Computed values

HISS run on HfZrO4 in Pc, F on O's site next to interstitial H, on the O site with 1 Hf + 2 Zr neighbours at a mean 2.11 Å, net spin 1 μB at charge -1 and 0 μB at charge -2 (remark: one charge is never the lowest (negative U); one vibration describes it poorly; the host also self-traps holes; from an extrapolated curve; such barriers missed their lab check, and real ones can be far lower) finished: non-radiative hole-capture barrier by Marcus theory, starting from charge state -2 = 1.92 eV
DFT-r2SCAN run on monoclinic ZrO2 in P21/c, Ir on Zr's site, net spin 2 μB at charge +1 and 1 μB at charge 0 (remark: the spin is unsure; such barriers missed their lab check, and real ones can be far lower) finished: Marcus electron-capture barrier, q = +1 = 1.61 eV
DD-r²SCAN run on beta-trisilicon tetranitride in P6_3/m, defect pair of a Mg dopant on a Si site and H in an interstitial position, total spin moment of 1 μB in the 0 charge state and 0 μB in the -1 charge state, with a metastable structure in the -1 charge state (remark: such barriers missed their lab check, and real ones can be far lower) finished: non-radiative hole-capture barrier by Marcus theory, starting from charge state -1 = 0.07 eV
HISS run on gallium monoarsenide, Ag dopant on a Ga site, M_tot = 2 μ_B at q = 0, M_tot = 1 μ_B at q = -1 (remark: such barriers missed their lab check, and real ones can be far lower) finished: non-radiative hole-capture barrier by Marcus theory, starting from charge state -1 = 0.13 eV
HISS run on cubic Y2O3 in Ia-3, Sb on Y's site, on the Y site with 6 O neighbours at a mean 2.28 Å, net spin 0 μB at charge +2 and 1 μB at charge +1 (remark: one charge is never the lowest (negative U); such barriers missed their lab check, and real ones can be far lower) finished: Marcus electron-capture barrier, q = +2 = 0.01 eV
DD-r²SCAN run on rutile titanium(IV) oxide, vanadium dopant on a Ti site, M_tot = 0 μ_B at q = +1, M_tot = 1 μ_B at q = 0 (remark: depends on the cell's size; such barriers missed their lab check, and real ones can be far lower) finished: Marcus electron-capture barrier, q = +1 = 0.05 eV
DD-r²SCAN run on wurtzite ZnO in P63mc, Te on O's site, net spin 0 μB at charge +6 and 1 μB at charge +5 (remark: the same atoms are lower as another defect; it has rearranged away from the named sites; one charge is never the lowest (negative U); an unsure charge correction; one vibration describes it poorly; the carrier changes its orbital on the way; from an extrapolated curve; such barriers missed their lab check, and real ones can be far lower) finished: Marcus electron-capture barrier, q = +6 = 0.05 eV, non-radiative hole-capture barrier by Marcus theory, starting from charge state +5 = 0.09 eV
DFT-HSE06 run on indium gallium zinc oxide in P2/m, defect pair of a F dopant on an O site and a Li dopant on a Zn site, cation-ordered structure, O site coordinated by 3 In + 1 Zn, average distance 2.12 Å, total magnetic moment 1 μB for q = +1 and 0 μB for q = 0, metastable configuration for q = +1 (remark: from an extrapolated curve; such barriers missed their lab check, and real ones can be far lower) finished: Marcus electron-capture barrier, q = +1 = 0.77 eV, Eb,p (classical, CC diagram, q = 0 before capture) = 0.15 eV, non-radiative hole-capture barrier by Marcus theory, starting from charge state 0 = 0.17 eV
DD-r²SCAN run on corundum (aluminum(III) oxide), Pt dopant on an Al site, M_tot = 2 μ_B at q = -1, M_tot = 1 μ_B at q = -2 (remark: one charge is never the lowest (negative U); such barriers missed their lab check, and real ones can be far lower) finished: Marcus electron-capture barrier, q = -1 = 0.07 eV
DD-r²SCAN run on C in Fd-3m, vacancy of C next to a vacancy of C, net spin 1 μB at charge +1 and 2 μB at charge 0 (remark: the spin is unsure; a real capture probably passes through an excited state; such barriers missed their lab check, and real ones can be far lower) finished: non-radiative hole-capture barrier by Marcus theory, starting from charge state 0 = 1.45 eV
DD-r²SCAN run on β-gallium sesquioxide in C2/m, defect pair of a Zr dopant on a Ga site and a Ga vacancy, at Ga sites with 4 O neighbors (average 1.84 Å) and 4 O neighbors (average 1.84 Å), spin moment 1 μB in the -1 charge state and 0 μB in the -2 charge state, with the -1 charge state in a metastable structure (remark: it has rearranged away from the named sites; one charge is never the lowest (negative U); the host also self-traps holes; such barriers missed their lab check, and real ones can be far lower) finished: non-radiative hole-capture barrier by Marcus theory, starting from charge state -2 = 0.14 eV
DD-r²SCAN run on alpha-quartz silicon(IV) oxide, defect pair of a C dopant on an O site and a P dopant on a Si site, total spin moment of 1 μB in the +2 charge state and 2 μB in the +1 charge state, with a metastable structure in the +1 charge state (remark: one charge is never the lowest (negative U); it has rearranged away from the named sites; the pair isn't bound at some charges; one vibration describes it poorly; such barriers missed their lab check, and real ones can be far lower) finished: Marcus electron-capture barrier, q = +2 = 0.71 eV
DD-r²SCAN run on hafnon (hafnium(IV) silicate), vanadium dopant on a Hf site, M_tot = 2 μ_B at q = -1, M_tot = 3 μ_B at q = -2 (remark: such barriers missed their lab check, and real ones can be far lower) finished: Marcus electron-capture barrier, q = -1 = 0.49 eV
DFT-HSE06 run on monoclinic hafnium(IV) oxide, defect pair of a N dopant on an O site and an O vacancy, at O sites with 3 Hf neighbors (average 2.08 Å) and 3 Hf neighbors (average 2.08 Å), spin moment 0 μB in the +3 charge state and 1 μB in the +2 charge state, with the +2 charge state in a metastable structure (remark: one charge is never the lowest (negative U); such barriers missed their lab check, and real ones can be far lower) finished: Marcus electron-capture barrier, q = +3 = 0.12 eV
HISS run on wurtzite AlN in P63mc, Sr on Al's site, net spin 2 μB at charge +1 and 1 μB at charge 0 (remark: such barriers missed their lab check, and real ones can be far lower) finished: non-radiative hole-capture barrier by Marcus theory, starting from charge state 0 = 0.02 eV
DD-r²SCAN run on 4H-carborundum, defect pair of a Si vacancy and O in an interstitial position, Si(h) site, total magnetization 0 μ_B (q = 0) and 1 μ_B (q = -1) (remark: the same atoms are lower as another defect; the spin is unsure; may be a broken-symmetry spin state; such barriers missed their lab check, and real ones can be far lower) finished: non-radiative hole-capture barrier by Marcus theory, starting from charge state -1 = 1.49 eV
DD-r²SCAN run on diamond cubic Si in Fd-3m, interstitial Si, net spin 0 μB at charge +2 and 1 μB at charge +1 (remark: one charge is never the lowest (negative U); from an extrapolated curve; such barriers missed their lab check, and real ones can be far lower) finished: Marcus electron-capture barrier, q = +2 = 0.04 eV, non-radiative hole-capture barrier by Marcus theory, starting from charge state +1 = 0.07 eV
DFT-HSE06 run on zinc-blende CdTe in F-43m, Sb on Cd's site, net spin 0 μB at charge +1 and 1 μB at charge 0 (remark: one vibration describes it poorly; from an extrapolated curve; such barriers missed their lab check, and real ones can be far lower) finished: Marcus electron-capture barrier, q = +1 = 0.12 eV
DD-r²SCAN run on gallium monophosphide, P vacancy, M_tot = 1 μ_B at q = -2, M_tot = 0 μ_B at q = -3 (remark: one charge is never the lowest (negative U); the same atoms are lower as another defect; other motions may carry the capture; the carrier changes its orbital on the way; such barriers missed their lab check, and real ones can be far lower) finished: non-radiative hole-capture barrier by Marcus theory, starting from charge state -3 = 1.50 eV
DFT-r2SCAN run on rutile SnO2 in P42/mnm, Co on Sn's site, net spin 2 μB at charge +1 and 1 μB at charge 0 (remark: the spin is unsure; one charge would lose its carrier to a band; from an extrapolated curve; such barriers missed their lab check, and real ones can be far lower) finished: Marcus electron-capture barrier, q = +1 = 0.81 eV, non-radiative hole-capture barrier by Marcus theory, starting from charge state 0 = 0.16 eV
DFT-r2SCAN run on gallium mononitride, defect pair of an Al dopant on a Ga site and a Ga vacancy, M_tot = 2 μ_B at q = -1, M_tot = 1 μ_B at q = -2 (remark: such barriers missed their lab check, and real ones can be far lower) finished: non-radiative hole-capture barrier by Marcus theory, starting from charge state -2 = 0.68 eV
HISS run on hexagonal lanthanum sesquioxide in P-3m1, C dopant on a La site, total spin moment of 1 μB in the -2 charge state and 2 μB in the -3 charge state, with a metastable structure in the -2 charge state (remark: one charge is never the lowest (negative U); the same atoms are lower as another defect; the carrier changes its orbital on the way; one vibration describes it poorly; the host also self-traps holes; such barriers missed their lab check, and real ones can be far lower) finished: non-radiative hole-capture barrier by Marcus theory, starting from charge state -3 = 1.34 eV
DFT-r2SCAN run on zinc-blende AlAs in F-43m, vacancy of Al, net spin 2 μB at charge -1 and 1 μB at charge -2 (remark: the spin is unsure; such barriers missed their lab check, and real ones can be far lower) finished: Marcus electron-capture barrier, q = -1 = 0.76 eV
DD-r²SCAN run on cubic diindium trioxide, Mg dopant on an In site, In site, CN = 6 (O), d_avg = 2.19 Å, M = 1 μB (q = 0), 0 μB (q = -1), metastable at q = -1 (remark: the same atoms are lower as another defect; from an extrapolated curve; such barriers missed their lab check, and real ones can be far lower) finished: Marcus electron-capture barrier, q = 0 = 0.19 eV
DD-r²SCAN run on diamond-cubic Ge in Fd-3m, vacancy of Ge next to a vacancy of Ge, net spin 2 μB at charge -2 and 1 μB at charge -3 (remark: the spin is unsure; a lower electronic state was found; less sure for a partly filled level; such barriers missed their lab check, and real ones can be far lower) finished: Marcus electron-capture barrier, q = -2 = 0.25 eV, non-radiative hole-capture barrier by Marcus theory, starting from charge state -3 = 1.06 eV
HISS run on rutile GeO2 in P42/mnm, Sc on Ge's site, net spin 1 μB at charge 0 and 0 μB at charge -1 (remark: from an extrapolated curve; such barriers missed their lab check, and real ones can be far lower) finished: Marcus electron-capture barrier, q = 0 = 1.26 eV, Eb,p (classical, CC diagram, q = -1 before capture) = 0.06 eV, non-radiative hole-capture barrier by Marcus theory, starting from charge state -1 = 0.07 eV